{"formula": "InGa5P6", "sg": "Pm, monoclinic", "case": "neutral point defect Li_i, 24-atom supercell, referenced to the pure elements", "xc": "r2SCAN+D3(BJ)-ATM", "ΔEf [eV]": 0.69}
{"formula": "Ti4GeC2P", "sg": "P-6m2, hexagonal", "case": "neutral point defect Ge_i, 32-atom supercell, referenced to the pure elements", "xc": "DFT (r2SCAN)", "ΔEf [eV]": 2.88}
{"formula": "Ba2Sr2Ca3", "sg": "R-3m", "case": "neutral Sr-on-Ca antisite (next to 2 Ba and 6 Sr), 28-atom cell, from the pure elements", "xc": "DFT-PBEsol", "ΔEf [eV]": -0.04}
{"formula": "NiAu2Sb6", "sg": "P-31m", "case": "neutral Sb interstitial, 27-atom cell, from the pure elements", "xc": "hybrid DFT (HSE06)", "remark": "doubtful: it includes the strain energy of another functional's geometry", "ΔEf [eV]": 0.99}
{"formula": "BeGePAs", "sg": "Cc", "case": "neutral Be-on-Ge antisite, 40-atom cell, from the pure elements", "xc": "DFT-PBEsol", "ΔEf [eV]": 1.06}
{"formula": "ordered Mg0.625Zn0.375O", "sg": "P2/m, monoclinic", "case": "neutral point defect V_Mg (site 2 of 3), 32-atom supercell, referenced to the pure elements", "xc": "MS0", "remark": "doubtful: it includes the strain energy of another functional's geometry", "ΔEf [eV]": 8.29}
{"formula": "RbGaPH", "sg": "P3m1, trigonal", "case": "neutral point defect V_H, 36-atom supercell, referenced to the pure elements", "xc": "r2SCAN+D3(BJ)-ATM", "ΔEf [eV]": 0.93}
{"formula": "ZrPtSe2Te2", "sg": "P3m1, trigonal", "case": "neutral point defect V_Te (site 4 of 4), 36-atom supercell, referenced to the pure elements", "xc": "MACE-MPA-0 (machine-learned potential)", "remark": "doubtful: it includes the strain energy of another functional's geometry", "ΔEf [eV]": 1.46}
{"formula": "Ca3CrN3", "sg": "Cmcm, orthorhombic", "case": "neutral point defect V_N (site 2 of 2), 28-atom supercell, referenced to the pure elements", "xc": "DFT (r2SCAN)", "ΔEf [eV]": 3.64}
{"formula": "BaHSI", "sg": "P63mc", "case": "neutral O interstitial, 32-atom cell, from the pure elements", "xc": "LAK", "remark": "doubtful: it includes the strain energy of another functional's geometry", "ΔEf [eV]": -1.14}
{"formula": "Pt2CuGa", "sg": "I4/mmm, tetragonal", "case": "neutral point defect V_Cu, 32-atom supercell, referenced to the pure elements", "xc": "PET-MAD-S 1.6 (machine-learned potential)", "ΔEf [eV]": 0.68}
{"formula": "In2Ga4AlSb7", "sg": "Imm2, orthorhombic", "case": "neutral point defect In_Sb (next to 1 Al and 3 Ga), 28-atom supercell, referenced to the pure elements", "xc": "SevenNet-l3i5 (machine-learned potential)", "ΔEf [eV]": 0.68}
{"formula": "YSc4Ir5", "sg": "P4/mmm", "case": "neutral Y-on-Sc antisite (8-fold site), 40-atom cell, from the pure elements", "xc": "DFT-PBEsol", "ΔEf [eV]": 0.82}
{"formula": "Ti3Co5B2", "sg": "P4/mbm, tetragonal", "case": "neutral point defect V_B, 40-atom supercell, referenced to the pure elements", "xc": "DFT (r2SCAN)", "remark": "doubtful", "ΔEf [eV]": 1.75}
{"formula": "SnGe7Se7Te", "sg": "Pm, monoclinic", "case": "neutral point defect Ge_Se (site 2 of 7), 32-atom supercell, referenced to the pure elements", "xc": "MACE-MPA-0 (machine-learned potential)", "remark": "doubtful: it includes the strain energy of another functional's geometry", "ΔEf [eV]": 1.72}
{"formula": "MgZnSeTe", "sg": "R3m", "case": "neutral Te vacancy, 28-atom cell, from the pure elements", "xc": "PET-OMat-S (machine-learned potential)", "ΔEf [eV]": 2.47}